At the DFT-r2SCAN level, an O atom (bonded to 1 In and 2 Ga; 2.91 Å from the defect) at interstitial H (charge +1; as a hydroxyl; nearest metals Zn at 2.4 Å, In at 2.5 Å, In at 2.7 Å, In at 2.7 Å and Zn at 3.6 Å) in a-InGaZnO4 at a low density of 5.24 g/cm³ (remark: such values missed their lab check; a learned potential made the glass) shows a ¹⁷O C_Q of 5.01 MHz and an EFG asymmetry parameter η of 0.31.
According to LAK on r2SCAN geometries, an O atom (bonded to 3 In and 1 Zn; 2.34 Å from the defect) at an O vacancy holding one H (charge -1; as H on metal; the missing O was bonded to 3 In and 1 Ga; nearest metals Ga at 1.6 Å, In at 1.7 Å, In at 2.3 Å, In at 2.5 Å and Ga at 3.7 Å) in amorphous phase of In-Ga-Zn-O with 3:2:1 cation stoichiometry (remark: such values missed their lab check; a learned potential made the glass; it may ionize in a larger cell; metals trap two of the electrons, and in HSE06 such forms are almost never as stable as charge +1; the sign means little, as η is near 1) has a ¹⁷O C_Q of 3.51 MHz.
According to DFT-r2SCAN, an O atom (bonded to 2 Ga; to 2 Ga and 1 Zn without the defect; 3.57 Å from the defect) at interstitial H (charge -1; as a hydroxyl; nearest metals Ga at 2.3 Å, Zn at 2.5 Å, Zn at 2.8 Å, Zn at 2.9 Å and Zn at 3.0 Å) in amorphous Ga-Zn oxide (Ga:Zn = 1:1) (remark: such values missed their lab check; a learned potential made the glass; metals trap two of the electrons, and in HSE06 such forms are almost never as stable as charge +1; includes a lasting rearrangement of the glass) has a ¹⁷O C_Q of 4.40 MHz and an EFG asymmetry parameter η of 0.85.
At the LAK on r2SCAN geometries level, an O atom (bonded to 4 In; 2.79 Å from the defect) at an O vacancy (charge 0; the missing O was bonded to 3 In and 1 Ga; nearest metals In at 2.1 Å, In at 2.1 Å, Ga at 2.2 Å, In at 2.4 Å and In at 2.6 Å) in amorphous phase of In-Ga-Zn-O with 3:1:1 cation stoichiometry (remark: such values missed their lab check; a learned potential made the glass; it may ionize in a larger cell) shows a ¹⁷O C_Q of 2.36 MHz.